DFT results

[rSCAN] rhombohedral CdMg3TeS3 [R3m, No. 160]: energy of mixing from Mg3CdTe4 and Mg3CdS4 in the P-43m structure = 42.23 meV/atom